Within optB88-vdW, neutral W_i in YWN3 [Cmcm] (vs. pure elements, 30 atoms/cell) (remark: doubtful: it includes the strain energy of another functional's geometry) is found to have a defect formation energy of 4.7 eV.
Within HSE06 hybrid DFT, a neutral Ga vacancy (site 1 of 3) in Ga6PAs5 [P-4m2] (24-atom cell, from the pure elements) (remark: doubtful: it includes the strain energy of another functional's geometry) is found to have a defect formation energy of 4.3 eV.